Computed values

Ga₂Mn (space group #123); r²SCAN+DMFT at 600 K with a fixed double counting, paramagnetic, with an assumed rate for phonons; resistivity at 600 K by DMFT 137 μΩ cm; paramagnet's Seebeck coefficient at 600 K by DMFT -16 μV/K